DFT results

[DFT-r2SCAN] Si impurity at the fcc-Cu Σ13(510)[001] STGB, substituting for Cu 1.2 Å from the boundary plane, one solute atom per 0.98 nm² (remark: this method missed its lab check): segregation energy from a substitutional site in bulk Cu (negative if bound) = -0.34 eV